MnCrS4 (P-6m2), 1 + 1 superlattice by optB88-vdW → calculated bandgap energy 0.00 eV
ordered Li0.5Na0.5NbSe3 (#38) by HSE06@PBE → calculated bandgap energy 1.71 eV
ScCo2Al2 (#139) by WC → calculated bandgap energy 0.00 eV
Mg2STe (I-42d) by HSE06 → calculated bandgap energy 3.35 eV
Pu2Ir3Rh3B4 (#191), periodic 2/2 multilayer by PBEsol → calculated bandgap energy 0.00 eV
Na2Sr2ZnHgBi2 (P-4m2), 1 + 1 superlattice by HSE06 → calculated bandgap energy 0.41 eV
Zr2Ti2Ag (Cmme), 2 + 2 superlattice by HSEsol → calculated bandgap energy 0.00 eV
CoZnSn (#38) by SCAN → calculated bandgap energy 0.00 eV
A15 Mo3Sn (#223) by r²SCAN → calculated bandgap energy 0.00 eV
Sb2SSe2, two-dimensional crystal, bilayer, 0° twist, Se atop Se by HSE03 → calculated bandgap energy 0.73 eV
CsSbTe2 (#160) by HSE06 → calculated bandgap energy 1.10 eV
CuAgP2N4 (#82), periodic 1/1 multilayer by HSE06 → calculated bandgap energy 3.59 eV
AgAuAl2S4 (#156), periodic 2/2 multilayer by DSH → calculated bandgap energy 2.52 eV
InNbO4 (#18) by WC → calculated bandgap energy 2.14 eV
Pd2NiPtSi2 (#11), periodic 4/4 multilayer by AM05 → calculated bandgap energy 0.00 eV
NbS2 (P63/mmc) by optB88-vdW → calculated bandgap energy 0.00 eV [observed: NbS2 (phase not stated): band gap = 0 eV (a metal, no gap)]